Calculated properties

crystal; space group; method; Pu spin moment magnitude (with SOC) [μB]
Li3Sc2PuTe6; C2/m; r2SCAN+rVV10; 4.75